Computed values

- Sn1 Ti3 Zn2 (Cmmm, orthorhombic), 119Sn Mössbauer spectrum: r2SCAN δ(Sn) relative to CaSnO3 or SnO2 1.61 mm/s, ΔE_Q(Sn) 1.09 mm/s, principal EFG component V_zz at the Sn site -13.0 ×10²¹ V/m², electric field gradient asymmetry η at the tin nucleus 0.26
- Ga2 Sn1 Y2 (P4/mbm, tetragonal), 119Sn Mössbauer spectrum: r2SCAN δ(Sn) relative to CaSnO3 or SnO2 1.78 mm/s, ΔE_Q(Sn) 1.05 mm/s, principal EFG component V_zz at the Sn site -12.6 ×10²¹ V/m², electric field gradient asymmetry η at the tin nucleus 0.00
- SnCl4·2H2O (Pbcn, orthorhombic), 119Sn Mössbauer spectrum: r2SCAN+rVV10 δ(Sn) relative to CaSnO3 or SnO2 0.51 mm/s, ΔE_Q(Sn) 1.14 mm/s, principal EFG component V_zz at the Sn site -13.7 ×10²¹ V/m², electric field gradient asymmetry η at the tin nucleus 0.14
- Pt3 Sc4 Sn1 (R-3m, rhombohedral), 119Sn Mössbauer spectrum: r2SCAN δ(Sn) relative to CaSnO3 or SnO2 1.85 mm/s, ΔE_Q(Sn) 0.39 mm/s, principal EFG component V_zz at the Sn site -4.68 ×10²¹ V/m², electric field gradient asymmetry η at the tin nucleus 0.00
- La3SnO (C2/m), 119Sn Mössbauer spectrum: r2SCAN+rVV10 δ(Sn) relative to CaSnO3 or SnO2 1.87 mm/s, ΔE_Q(Sn) 0.67 mm/s, principal EFG component V_zz at the Sn site -8.03 ×10²¹ V/m², electric field gradient asymmetry η at the tin nucleus 0.18
- Fr2 S2 Sn1 Te1 (C2/m, monoclinic), 119Sn Mössbauer spectrum: r2SCAN+rVV10 δ(Sn) relative to CaSnO3 or SnO2 1.47 mm/s, ΔE_Q(Sn) 1.33 mm/s, principal EFG component V_zz at the Sn site -14.4 ×10²¹ V/m², electric field gradient asymmetry η at the tin nucleus 0.84
- Sr2Sn2Bi (Cmmm), 119Sn Mössbauer spectrum: r2SCAN+rVV10 δ(Sn) relative to CaSnO3 or SnO2 2.10 mm/s, ΔE_Q(Sn) 1.20 mm/s, principal EFG component V_zz at the Sn site -14.4 ×10²¹ V/m², electric field gradient asymmetry η at the tin nucleus 0.18
- Ti6Sn2C (P-3m1), 119Sn Mössbauer spectrum: r2SCAN δ(Sn) relative to CaSnO3 or SnO2 1.50 mm/s, ΔE_Q(Sn) -0.05 mm/s, principal EFG component V_zz at the Sn site 0.58 ×10²¹ V/m², electric field gradient asymmetry η at the tin nucleus 0.00
- Ir2 La3 Rh1 Sn3 (P-62m, hexagonal), 119Sn Mössbauer spectrum: r2SCAN δ(Sn) relative to CaSnO3 or SnO2 1.80 mm/s, ΔE_Q(Sn) 0.89 mm/s, principal EFG component V_zz at the Sn site -10.5 ×10²¹ V/m², electric field gradient asymmetry η at the tin nucleus 0.41
- Au2 Ca3 Pd1 Sn3 (P-62m, hexagonal), 119Sn Mössbauer spectrum: r2SCAN δ(Sn) relative to CaSnO3 or SnO2 1.91 mm/s, ΔE_Q(Sn) -0.82 mm/s, principal EFG component V_zz at the Sn site 9.20 ×10²¹ V/m², electric field gradient asymmetry η at the tin nucleus 0.70
- Ca3 Pd4 Sn2 (C2/m, monoclinic), 119Sn Mössbauer spectrum: r2SCAN δ(Sn) relative to CaSnO3 or SnO2 1.71 mm/s, ΔE_Q(Sn) -1.16 mm/s, principal EFG component V_zz at the Sn site 13.9 ×10²¹ V/m², electric field gradient asymmetry η at the tin nucleus 0.20
- Se6 Sn1 Sr5 (C2/m, monoclinic), 119Sn Mössbauer spectrum: r2SCAN+rVV10 δ(Sn) relative to CaSnO3 or SnO2 4.01 mm/s, ΔE_Q(Sn) 0.00 mm/s, principal EFG component V_zz at the Sn site 0.024 ×10²¹ V/m², electric field gradient asymmetry η at the tin nucleus 0.86
- Pb3 Sn1 Sr4 Te8 (R-3m, rhombohedral), 119Sn Mössbauer spectrum: r2SCAN+rVV10 δ(Sn) relative to CaSnO3 or SnO2 3.84 mm/s, ΔE_Q(Sn) -0.09 mm/s, principal EFG component V_zz at the Sn site 1.04 ×10²¹ V/m², electric field gradient asymmetry η at the tin nucleus 0.00
- Ag2 S4 Si1 Sn1 (Pmn21, orthorhombic), 119Sn Mössbauer spectrum: r2SCAN δ(Sn) relative to CaSnO3 or SnO2 3.62 mm/s, ΔE_Q(Sn) 0.92 mm/s, principal EFG component V_zz at the Sn site -11.1 ×10²¹ V/m², electric field gradient asymmetry η at the tin nucleus 0.00
- Au14 Mg1 Sn1 (Amm2, orthorhombic), 119Sn Mössbauer spectrum: r2SCAN δ(Sn) relative to CaSnO3 or SnO2 2.03 mm/s, ΔE_Q(Sn) 0.67 mm/s, principal EFG component V_zz at the Sn site -8.03 ×10²¹ V/m², electric field gradient asymmetry η at the tin nucleus 0.01
- La2 N1 Ni1 Sn1 (P21/m, monoclinic), 119Sn Mössbauer spectrum: r2SCAN δ(Sn) relative to CaSnO3 or SnO2 1.86 mm/s, ΔE_Q(Sn) -1.25 mm/s, principal EFG component V_zz at the Sn site 14.3 ×10²¹ V/m², electric field gradient asymmetry η at the tin nucleus 0.56